Computed values

With HSE06 hybrid DFT, we obtain for ScB4(1 0 0) surface (space group P4/mbm) (10.4 Å film) a calculated VBM–CBM gap of 0.00 eV.

Calculations on Fe3PtNi3 (space group I4mm) with HSE06 hybrid DFT yield a calculated VBM–CBM gap of 0.00 eV.